Calculated properties

Calculations on MgZn6O7 in Cm (+1.5% biaxial strain in the (001) plane, other dimensions held) with SevenNet-0 (machine-learned potential) yield a strain energy per atom of 4.754 meV/atom and an average in-plane normal stress (+ tensile, − compressive) of 3.983 GPa.
Calculations on ScAlO3 in R3 (-0.5% biaxial strain in the (0001) plane) with rigid-ion Morse (force field) yield a strain energy per atom of 0.716 meV/atom and an average in-plane normal stress (+ tensile, − compressive) of -2.293 GPa.
With rigid-ion Morse (force field), we obtain for tetragonal Ba6SiGeO10 in #121 (+0.5% biaxial strain in the (110) plane) a strain energy per atom of 0.328 meV/atom and an average in-plane normal stress (+ tensile, − compressive) of 0.605 GPa.
With PBE+D3(BJ), we obtain for monoclinic SnSiO4 in #3 (-1.6% biaxial strain in the (100) plane) a strain energy per atom of 1.448 meV/atom and an average in-plane normal stress (+ tensile, − compressive) of -1.086 GPa.